B3 BeS, under biaxial strain of -1% in the (110) plane; r2SCAN meta-GGA; density: 2.394 g/cm³; mean distance to the nearest neighbour: 2.093 Å; shortest distance from S to its first shell of neighbours: 2.093 Å; longest distance from S to its first shell of neighbours: 2.105 Å; strain normal to the (110) plane: 0.474 % [expt.: unstrained BeS (ZnS type, F-43m): density = 2.36 g/cm³]
CdPbSTe in R3m; r2SCAN meta-GGA; density: 6.057 g/cm³; mean distance to the nearest neighbour: 2.712 Å; lattice constant a: 4.860 Å; lattice constant c: 19.27 Å; mean distance from the Pb site to its 4 nearest neighbours: 2.870 Å
Sc4PS3 in Pm-3m; r2SCAN meta-GGA; density: 3.537 g/cm³; mean distance to the nearest neighbour: 2.621 Å; lattice constant a: 5.243 Å; mean distance from S to its 6 nearest neighbours: 2.621 Å; mean distance from P to its 6 nearest neighbours: 2.621 Å
CaAgInSe3 in Cm; HSE06 hybrid DFT; density: 4.506 g/cm³; mean distance to the nearest neighbour: 2.635 Å; lattice constant a: 14.70 Å; lattice constant b: 4.386 Å; lattice constant c: 6.321 Å; β of the conventional cell: 115.3 °
CdPb3SSeTe2 in Cm; r2SCAN meta-GGA; density: 7.178 g/cm³; mean distance to the nearest neighbour: 2.780 Å; lattice constant a: 9.180 Å; lattice constant b: 11.99 Å; lattice constant c: 6.511 Å; β of the conventional cell: 134.8 °
AlBa3O4F in I4/mcm; r2SCAN meta-GGA; density: 5.762 g/cm³; mean distance to the nearest neighbour: 2.200 Å; lattice constant a: 7.223 Å; lattice constant c: 11.53 Å; mean distance from the Ba site to its first shell of neighbours: 2.845 Å
WHfGeSi3 in P4mm; r2SCAN meta-GGA; density: 9.564 g/cm³; mean distance to the nearest neighbour: 2.651 Å; lattice constant a: 3.268 Å; lattice constant c: 8.442 Å; mean distance from the Hf site to its 10 nearest neighbours: 2.816 Å
Nb3ZrS8 in P-3m1; r²SCAN+D3(BJ); density: 4.331 g/cm³; mean distance to the nearest neighbour: 2.485 Å; lattice constant a: 6.876 Å; lattice constant c: 5.866 Å; mean distance from the Nb site to its 6 nearest neighbours: 2.482 Å
HfMnF6 in R-3; r2SCAN meta-GGA (remark: doubtful: the cell may not be fully relaxed); density: 4.210 g/cm³; lattice constant a: 5.779 Å; lattice constant c: 14.21 Å [expt.: c = 14.11 Å (LiSbF6 type, low-temperature form, at or below 185 K); HfMnF6 (Fm-3m): density = 4.25 g/cm³ (X-ray density, X-ray powder diffraction)]
Ag2LaAs2 in P-3m1; r2SCAN meta-GGA; density: 7.179 g/cm³; mean distance to the nearest neighbour: 2.746 Å; lattice constant a: 4.385 Å; lattice constant c: 7.006 Å; mean distance from the Ag site to its 4 nearest neighbours: 2.676 Å
Ge2SSeTe2 in Pm; r²SCAN+rVV10; density: 4.964 g/cm³; mean distance to the nearest neighbour: 2.574 Å; lattice constant a: 6.069 Å; lattice constant b: 3.825 Å; lattice constant c: 7.732 Å; β of the conventional cell: 107.6 °
ZrIn2N2 in R-3m; r²SCAN+D3(BJ); density: 6.642 g/cm³; mean distance to the nearest neighbour: 2.356 Å; lattice constant a: 3.274 Å; lattice constant c: 28.20 Å; mean distance from the In site to its 3 nearest neighbours: 2.549 Å
WMoV2 in Pmmm; r2SCAN meta-GGA; density: 10.93 g/cm³; mean distance to the nearest neighbour: 2.622 Å; mean distance from Mo to its 8 nearest neighbours: 2.661 Å; mean distance from W to its 8 nearest neighbours: 2.661 Å
Sn2AlFe4V in R-3m; r2SCAN meta-GGA; density: 8.641 g/cm³; mean distance to the nearest neighbour: 2.544 Å; lattice constant a: 4.176 Å; lattice constant c: 20.56 Å; mean distance from the Sn site to its 8 nearest neighbours: 2.562 Å
RbSi in P3m1; r²SCAN+D3(BJ); density: 2.604 g/cm³; mean distance to the nearest neighbour: 2.920 Å; lattice constant a: 3.985 Å; lattice constant c: 10.53 Å; mean distance from the Rb site to its first shell of neighbours: 3.504 Å
TaSnSi2CGe3 in Cm; r2SCAN meta-GGA; density: 5.829 g/cm³; mean distance to the nearest neighbour: 2.197 Å; lattice constant a: 12.77 Å; lattice constant b: 3.836 Å; lattice constant c: 6.939 Å; β of the conventional cell: 100.9 °